Computed values

At the DD-PBE0 on HSE06 geometries level, the yttrium-nitrogen pair (Y(Hf)–N(O)) in monoclinic hafnia (P2₁/c, no. 14) (charge +3, spin 1/2, on the O site with 3 Hf at a mean 2.08 Å, about C1 symmetry, nucleus: O with 1 N at 1.34 Å, 2 Hf at 2.20 to 2.49 Å and 1 Y at 2.30 Å, 1.34 Å from the atom with the most spin) shows an isotropic ¹⁷O hyperfine constant A_iso of -16.9 MHz, an anisotropic part b of the ¹⁷O hyperfine interaction (A∥ = a_iso + 2b) of -30.0 MHz, a quadrupolar coupling constant χ of oxygen-17 of -11.7 MHz and a ∫(ρ↑ − ρ↓) dV over the atom's Voronoi cell of 0.160 electrons. According to DFT-PBEsol, wurtzite-type GaN with magnesium substituted on 16.7% and tantalum on 8.33% of the cation sites (stress-free, single Ga₃₆Mg₈Ta₄N₄₈ special quasirandom structure, collective polarization reversal through the hexagonal-BN-like intermediate) (remark: not checked against measurements) has an activation barrier for ferroelectric switching of 300.5 meV per formula unit, an E_reversed − E_initial (dopants fixed in place) of 4.4 meV per formula unit and a c-axis spontaneous polarization, half the polarization change on switching of 128.6 μC/cm2. According to binary-encounter-Bethe (BEB) theory on G0W0 levels//ωB97X-D3(BJ), gaseous HfH3Cl (name: chlorotrihydridohafnium) (remark: not checked against measurements) has a Maxwellian-averaged ionization rate coefficient at an electron temperature of 2 eV of 2.2e-16 m³/s, a Maxwellian-averaged ionization rate coefficient at an electron temperature of 3 eV of 2.1e-15 m³/s, a Maxwellian-averaged ionization rate coefficient at an electron temperature of 5 eV of 1.5e-14 m³/s and a Maxwellian-averaged ionization rate coefficient at an electron temperature of 10 eV of 7.3e-14 m³/s. According to DFT-r2SCAN, rhombohedral (R3m) InGaZnO₄ in which 4% of the In is replaced by Zr ([Zr] = 4.9×10²⁰ cm⁻³) (ordered uncharged dopants in a crystal with separate gallium and zinc layers, r2SCAN-optimized lattice of the undoped material, spin-orbit effects ignored) (remark: not checked against measurements) has an impurity scattering potential for electrons (rms matrix element times cell volume) at q = 0.50 Å⁻¹ and 0.80 eV from the conduction band edge of 28 eV Å³. According to DFT-r2SCAN, the vacancy-nitrogen pair (Vac(Al)–Nᵢ) in tetragonal vanadium trialuminide (I4/mmm, no. 139) (D0_22 phase, vacant Al 4d site) has a relaxation volume V_rel calculated with a supercell of 256 lattice sites of 0.5 Å3, a shortest defect–Al distance of 1.91 Å and a distance from the N defect atom to the center of the vacant site of 2.15 Å. According to HSE06 (partly with r2SCAN force constants) + T-matrix and Boltzmann transport, a sodium-on-indium substitution (Na(In)) in rhombohedral indium gallium zinc oxide (R3m, no. 160) (ordered host, 1×10²⁰ defects per cm³ in charge state -2, at 300 K, within the RTA, excluding free-carrier scattering) (remark: the same calculation in r2SCAN missed its lab check on dopants that give free carriers; the defect's scattering is probably a little low; the change in the bonds probably reaches beyond the atoms calculated; the real, disordered material conducts heat much less well) has a phonon MFP at 50% thermal conductivity accumulation of 170 nm. At the RPBE on rescaled rev-vdW-DF2 geometries level, one H atom filling a monovacancy 4.2 Å beneath the Ru(0001) surface (H displaced to one side of the vacant site, energy includes forming the vacancy) (remark: the same calculation in rev-vdW-DF2 missed its lab check on pure metals) shows an E_sub(H_Ru), references ½ H₂ gas and solid Ru of 2.49 eV. According to RPBE, O vacancy close to the Ge(001)/GeO₂ interface (0.6 Å into the amorphous GeO2 from interface 1, total charge 0, reaction: among the atoms of Ge-Ge + HCl, a step that breaks Ge-Ge and O-H and forms Ge-Cl, Ge-O, Ge-H and Ge-O) (remark: one path at one site in one model; a more direct path may be much lower; may include a change elsewhere in the stack; not checked against measurements) has an E_a (forward) of 0.42 eV and an E_TS − E_FS of 1.80 eV. At the ωB97X-D3(BJ) level, the gas-phase ligand exchange Al(CH3)2Cl + BBr3 → Al(CH3)BrCl + BBr2CH3 shows a length of the newly formed Al–Br bond in the first product of 2.24 Å, a Mayer bond order of the new Al-Br bond in the first product of 1.20, a q_Hirshfeld(Al) in product 1 of 0.53 e, a B-C bond length in the second product (bond formed by the reaction) of 1.55 Å, a Mayer bond index for the B-C bond formed in the second product of 1.23 and a q(B) (Hirshfeld, second product) of 0.14 e. At the rev-vdW-DF2 on r2SCAN+rVV10 geometries level, the reaction Si-O + CH3OH → Si-OCH3 + H-O of one molecule with one Si-O bond in methylated silica glass (SiCOH) with equal numbers of methyl groups and Si atoms (simulation cell Si₂₂C₂₂O₃₃H₆₆) (at a typical Si–O–Si linkage of 130°, breaking bond 1.63 Å, target Si bonded to 3 O and 1 C, leaving O to 2 Si) (remark: not checked against measurements; the glass is a bond-switching model) shows an encounter complex energy relative to the infinitely separated molecule and glass of -0.38 eV. At the r2SCAN molecular dynamics level, one impact of a neutral 25 eV Ne atom on Si0.5Ge0.5(100)-(2×1), with one Cl on each dimer atom (incident along the normal, aimed at a point 0.1 Å from the highest Si atom, on a line that passes 0.64 Å from Cl 1.9 Å above the top and 0.10 Å from Si at the top, slab at 0 K, depths below the host's highest atom, negative above it) (remark: one trajectory, not a mean) shows an instantaneous penetration depth of the projectile at 29.4 fs of -2.56 Å, an instantaneous penetration depth of the projectile at 38.6 fs of -2.49 Å, an instantaneous penetration depth of the projectile at 64.1 fs of -2.99 Å, an instantaneous penetration depth of the projectile at 87.1 fs of -3.59 Å, an instantaneous penetration depth of the projectile at 99 fs of -3.96 Å and an instantaneous penetration depth of the projectile at 122.6 fs of -4.75 Å. According to PW6B95-D3(BJ)//ωB97X-D3(BJ), the product complex of the gas-phase reaction CoCp(CO)2 + SiF(OSiH3)3 → CoF(CO)2 + Si(OSiH3)3(cyclo[CHCHCHCHCH]) (singlet; second reactant: a molecular model of a fluoride; surface modeled: silica) (remark: not checked against measurements) has a ΔH(298 K) relative to separated reactants of 178.2 kJ mol⁻¹. According to ωB97X-D3(BJ), gaseous BCl2OCH2CH3 has a dipole moment of 2.72 D. According to r2SCAN ΔSCF, the vacancy-carbon pair (V(P)–C(P)) in ZB indium(III) phosphide (charge 0, atom: P with 4 In at 2.53 to 2.59 Å, 4.2 Å from the defect) (remark: such values missed their lab check, which had only other elements; one k-point can split like atoms by about 0.3 eV) has a P 2p core-level shift (CLS) referenced to the ideal bulk crystal of 0.15 eV, an initial-state term of ΔE_B(P 2p) (defective minus perfect crystal) of 0.19 eV and a core-hole screening component of the phosphorus 2p XPS chemical shift vs. the defect-free crystal of -0.04 eV. At the optB86b-vdW on r2SCAN geometries level, zinc diffusing by the vacancy mechanism in cubic trinickel silicide (Pm-3m, no. 221) (occupying the Ni lattice site, associated with a missing Ni atom) (remark: the same calculation in r2SCAN missed its lab check; an upper bound) shows an E_a for diffusion at constant c_v of 0.83 eV. At the DFT-r2SCAN level, (100) cleavage through a layer of interstitial H in monoclinic gallium(III) oxide (C2/m, no. 12) (β-Ga2O3-type structure, b < c < a, β = 104°, 5.64 H/nm² (1 per primitive surface cell), charge-neutral cell, cleaved between atomic planes 1.83 Å apart, O-terminated on both faces) shows a decohesion stress at 2.2 Å opening without atomic relaxation of 1.64 GPa.